Computed values

crystal  symmetry  system  method  remark  result
bond scission of adsorbed CH2CHCHCH2 that gives CH2CHCHCH* and H* on iridium (100)  -  -  rev-vdW-DF2  -  C-H bond length in the transition state (breaking bond) 1.49 Å; transition-state imaginary-mode wavenumber with immobile slab atoms, sign dropped 776 cm-1; q_Bader(ads) at the TS -0.21 e; zero-point energy correction to the forward activation energy -0.14 eV
bare TiN(100) slab  -  one impact of a neutral 35 eV Ar atom, normal incidence, aimed 0.1 Å from the highest Ti atom, along a line passing 0.10 Å from Ti 0.2 Å below the top and 0.10 Å from N 2.2 Å below the top, slab at 0 K, depths measured down from the host's highest atom, negative above it  r²SCAN molecular dynamics  one trajectory, not a mean  instantaneous slab kinetic energy (t = 37.7 fs) 16.61 eV; instantaneous slab kinetic energy (t = 55.4 fs) 12.74 eV; instantaneous slab kinetic energy (t = 71.8 fs) 9.44 eV; instantaneous slab kinetic energy (t = 88.1 fs) 10.94 eV; instantaneous slab kinetic energy (t = 104.8 fs) 13.06 eV; instantaneous slab kinetic energy (t = 119.7 fs) 16.54 eV
gaseous MoCpCl(CO)2  -  name: dicarbonylchloro(cyclopentadienyl)molybdenum  G0W0@ωB97X-D3(BJ)//ωB97X-D3(BJ)  not checked against measurements; a ground state's spin is unsure  negative of the energy of occupied level 19 relative to vacuum, counted from the highest, degenerate levels grouped 23.5 eV; negative of the energy of occupied level 20 relative to vacuum, counted from the highest, degenerate levels grouped 23.5 eV; negative of the energy of occupied level 21 relative to vacuum, counted from the highest, degenerate levels grouped 27.9 eV; negative of the energy of occupied level 22 relative to vacuum, counted from the highest, degenerate levels grouped 34.1 eV
amorphous In-Ga-Zn-O (In:Ga:Zn = 3:1:2)  -  Ga atom (bonded to 4 O; 3.68 Å from the defect) at an O vacancy (charge 0; the missing O was bonded to 1 In and 2 Zn; nearest metals Zn at 1.7 Å, Zn at 1.8 Å, In at 1.8 Å, In at 3.2 Å and Ga at 3.5 Å)  LAK on r²SCAN geometries  such values missed their lab check; a learned potential made the glass  NQCC C_Q for Ga-71 9.9 MHz
monoclinic hafnium dioxide  P21/c, no. 14  carbon–scandium complex (CO–ScHf), charge +2, spin 1/2, on the O site with 3 Hf at a mean 2.08 Å, about C1 symmetry, nucleus: Sc with 6 O at 2.04 to 2.24 Å and 1 C at 2.65 Å, part of the defect, 2.65 Å from the atom with the most spin  DD-PBE0 on HSE06 geometries  transition-metal guests' couplings missed their lab check  ⁴⁵Sc isotropic hfc constant -3.46 MHz; anisotropic hyperfine constant b of ⁴⁵Sc (A∥ = a + 2b) -0.66 MHz
gallium(III) arsenide  -  silicon–vacancy complex (SiAs–VAs), charge +1, spin 1/2, about Cs symmetry, nucleus: Ga with 4 As at 2.45 to 2.47 Å, 4.02 Å from the atom with the most spin, mean of 2 alike  r²SCAN on HSE06 geometries  this charge is never the stable one  spin-up minus spin-down electron count in the atom's Voronoi cell 0.016 electrons
α-cristobalite SiO2(101) with 4.9 single silanols per nm²  -  band of the O-H stretch of OH bonded to Hf (the highest in wavenumber of 3 such; one mode per cell) at the reacting site before the step Hf-O-H* + InMe3 → Hf-O-InMe2* + CH4 (earlier: HfCl4 binds at O-H and loses Cl as HCl, then H2O replaces the grafted group's Cl with OH, releasing HCl (three times)), 1.6 nm² cell  DFT-PBEsol  not checked against measurements; rough, from few k-points  in-plane infrared intensity Ix + Iy per cell 78 km/mol
loss of one H atom from adsorbed CH3OH to the Mo(321) surface, leaving CH3O* and H*, at a CH2CHCH2 precoverage of 2.7 per nm²  -  1.11 nm² surface supercell  r²SCAN+rVV10//rev-vdW-DF2  the same calculation in rev-vdW-DF2 missed its lab check on clean surfaces' barriers; the layer rearranges into a higher form than its reference, and a lower one may exist  reverse barrier referenced to the products adsorbed separately 2.06 eV
reaction NiCp(NO)* → Ni(Cp)* + NO* on Ni/Si-terminated NiSi(111) precovered with 5.2 CH3 per nm²  -  1.16 nm² surface supercell  rev-vdW-DF2  the layer rearranges into a higher form than its reference, and a lower one may exist  Ni-N bond length in the transition state (breaking bond) 2.77 Å; transition-state imaginary-mode wavenumber with immobile slab atoms, sign dropped 41 cm-1; q_Bader(ads) at the TS -2.24 e; zero-point energy correction to the forward activation energy -0.01 eV
reaction Ru(EtCp)(dmpd)* → Ru(CH3C(CH)CHC(CH2)CH3)(EtCp)* + H* on Ru(10-15) precovered with 5.9 CO per nm²  -  1.69 nm² cell, dmpd: 2,4-dimethylpentadienyl  rev-vdW-DF2  the barrier may be too high, as the path starts above the reactants' lowest state  C-H bond length in the transition state (breaking bond) 1.53 Å; transition-state imaginary-mode wavenumber with immobile slab atoms, sign dropped 825 cm-1; q_Bader(ads) at the TS 0.29 e; zero-point energy correction to the forward activation energy 0.02 eV
amorphous In-Ga-Zn-O (In:Ga:Zn = 10:1:1)  -  In atom (neighbours O at 2.09, 2.11, 2.19, 2.25, 2.26 and 2.37 Å; nearest metal Zn at 3.05 Å; 3.0 Å from the defect) at interstitial H (charge +1; as a hydroxyl; nearest metals Zn at 2.5 Å, In at 2.8 Å, In at 2.9 Å, In at 2.9 Å and In at 3.0 Å)  DFT (r2SCAN)  not checked against measurements; a learned potential made the glass; without the cell's charged background, about 0.2 eV higher per unit of positive charge; with the core hole its sign may differ  initial-state ΔBE(In 1s) vs. the In mean in the defect-free film -0.10 eV; In 1s binding energy shift in the initial-state approximation, relative to the same atom without the defect 0.33 eV
hexagonal La2O3  P-3m1  Si on La's site next to interstitial H, charge +1, spin 1/2, about C1 symmetry, nucleus: O with 4 La at 2.32 to 2.43 Å, 4.6 Å from the atom with the most spin  r²SCAN on HSE06 geometries  this charge is never the stable one; probably depends on the cell's size; in a test radical the isotropic part was over 25% off the all-electron value  ¹⁷O hyperfine coupling (Axx + Ayy + Azz)/3 -4.60 MHz; A_dip(¹⁷O) (A∥ = A_iso + 2A_dip) -4.21 MHz